{"formula": "beta-K₂Hg₃Ge₂S₈", "xc": "r2SCAN+rVV10", "elastic constant (C11) [GPa]": 43.6, "elastic constant (C12) [GPa]": 20.0, "elastic constant (C13) [GPa]": 18.0, "elastic constant (C22) [GPa]": 30.4, "elastic constant (C23) [GPa]": 16.0, "elastic constant (C33) [GPa]": 53.5}
{"formula": "monoclinic Sr₅Si₂N₆", "sg": "No. 15", "xc": "r²SCAN", "elastic constant (C46) [GPa]": -9.3}
{"formula": "orthorhombic Ca₇GeN₆", "sg": "No. 60", "xc": "r²SCAN", "elastic constant (C44) [GPa]": 52.8, "elastic constant (C55) [GPa]": 67.3, "elastic constant (C66) [GPa]": 51.9}
{"formula": "monoclinic AgZnInSe₃", "sg": "No. 8", "xc": "r2SCAN+rVV10", "elastic constant (C11) [GPa]": 94.7, "elastic constant (C12) [GPa]": 37.9, "elastic constant (C13) [GPa]": 46.2, "elastic constant (C22) [GPa]": 83.9, "elastic constant (C23) [GPa]": 47.0, "elastic constant (C33) [GPa]": 81.1}
{"formula": "triclinic CuSn(NH₃)₂(OH)₆", "sg": "No. 2", "xc": "r2SCAN+rVV10", "elastic constant (C44) [GPa]": 10.2, "elastic constant (C55) [GPa]": 21.9, "elastic constant (C66) [GPa]": 16.5, "elastic constant (C14) [GPa]": -0.9, "elastic constant (C15) [GPa]": 12.0, "elastic constant (C16) [GPa]": 4.4}
{"formula": "orthorhombic Sr₄CoFeO₈", "sg": "No. 65", "xc": "r2SCAN+U", "elastic constant (C44) [GPa]": 63.6, "elastic constant (C55) [GPa]": 76.9, "elastic constant (C66) [GPa]": 63.7}
{"formula": "CdPd3O4", "sg": "Pm-3n", "xc": "r²SCAN", "elastic constant (C11) [GPa]": 286, "elastic constant (C12) [GPa]": 147, "elastic constant (C44) [GPa]": 36.0}
{"formula": "rhombohedral Zr₂ZnAl₃", "sg": "No. 166", "xc": "r²SCAN", "elastic constant (C11) [GPa]": 257, "elastic constant (C12) [GPa]": 50.8, "elastic constant (C13) [GPa]": 54.1, "elastic constant (C33) [GPa]": 258, "elastic constant (C44) [GPa]": 102, "elastic constant (C14) [GPa]": -6.7}